r2SCAN meta-GGA predicts that Co3PtPd in R3m (ferromagnetic) has an a-axis length of 2.645 Å, a c of 31.65 Å, a crystallographic density D_x of 12.42 g/cm3 and a ⟨d_NN⟩ of 2.543 Å.
SCAN+rVV10 gives Sr2Pt6Si in C2/m a density of states within about 0.2 eV of the Fermi energy of 0.332 states/eV per atom.
SevenNet-l3i5 (machine-learned potential) gives Ta4TiAl3 in Fmmm a G_VRH of 31.48 GPa, an E_Hill of 88.68 GPa, a Poisson's ratio (Voigt–Reuss–Hill average) of 0.408, a longitudinal sound velocity v_l (polycrystalline) of 4.434 km/s, a v_t (polycrystal) of 1.745 km/s and a Debye temperature (elastic) of 228.4 K.
PET-OMat-S (machine-learned potential) gives VCoGe in P4/nmm a C44 of 38.92 GPa, a Poisson's ratio (Voigt–Reuss–Hill average) of 0.325, a longitudinal sound velocity v_l (polycrystalline) of 5.484 km/s, a v_t (polycrystal) of 2.792 km/s and a Debye temperature (elastic) of 380.3 K.
SevenNet-0 (machine-learned potential) gives LiCe2OsO6 in P21/c a G_VRH of 38.95 GPa, an E_Hill of 103.5 GPa, a Poisson's ratio (Voigt–Reuss–Hill average) of 0.328, a longitudinal sound velocity v_l (polycrystalline) of 4.400 km/s, a v_t (polycrystal) of 2.225 km/s and a Debye temperature (elastic) of 323.5 K.
SevenNet-l3i5 (machine-learned potential) gives Y3SnN in Pm-3m a G_VRH of 41.36 GPa, an E_Hill of 106.7 GPa, a C11 of 141.5 GPa, a C12 of 56.02 GPa, a C44 of 40.47 GPa and a Poisson's ratio (Voigt–Reuss–Hill average) of 0.290.
r2SCAN meta-GGA predicts that Ba6Se4S in C2/m has an average volume per atom of 39.2 Å^3/atom.
r2SCAN meta-GGA gives WMo6 in C2/m (-0.8% equibiaxial strain in (001)) an average volume per atom of 15.6 Å^3/atom.
PET-OMAD-S (machine-learned potential) predicts that ScHf2TaC4 in P2/m has a lowest zone-center optical phonon frequency (negative if imaginary) of 123.0 cm^-1.
LAK predicts that Rb2GeBr2I2 in I4/mmm (+2% biaxial strain in the (001) plane, other dimensions held) has a hole eff. mass (directional harmonic avg.) of 0.279 mₑ, a strain energy of 4.202 meV atom⁻¹ and a ⟨σ_∥⟩ (tension positive) of 0.809 GPa.
PET-OMAD-S (machine-learned potential) gives Mg2Sc2Pd3Pt9 in Cm (Cm configuration, 42% heteroatomic pairs) (remark: without LO-TO splitting) a highest-frequency Γ mode without LO–TO splitting of 284 cm^-1.
DFT (PBEsol) predicts that W3MoCu2Al10 in P4/mmm has an a-axis length of 5.303 Å, a c of 8.207 Å, a crystallographic density D_x of 7.513 g/cm3 and a ⟨d_NN⟩ of 2.652 Å.
PET-MAD-S 1.6 (machine-learned potential) gives NbW2Mo4 in C2/m a G_VRH of 96.49 GPa, an E_Hill of 247.2 GPa, a Poisson's ratio (Voigt–Reuss–Hill average) of 0.281, a longitudinal sound velocity v_l (polycrystalline) of 5.047 km/s, a v_t (polycrystal) of 2.785 km/s and a Debye temperature (elastic) of 365.9 K.
r2SCAN meta-GGA gives LaYFe2CSi2 in Cm (+1.2% uniaxial deformation along [010]) an average volume per atom of 16.6 Å^3/atom.
DFT (PBEsol) gives V4AuAlSi2 in P-6m2 (remark: without LO-TO splitting) a highest-frequency Γ mode without LO–TO splitting of 469 cm^-1.
PBEsol+SOC gives Co3Ga in Pm-3m (+2% (001) biaxial strain, out-of-plane dimension fixed) a density of states within about 0.2 eV of the Fermi energy of 1.657 states/eV per atom, a maximum atom-resolved spin moment of 1.407 μB and a max. abs. orbital moment on a single atom of 0.112 μB.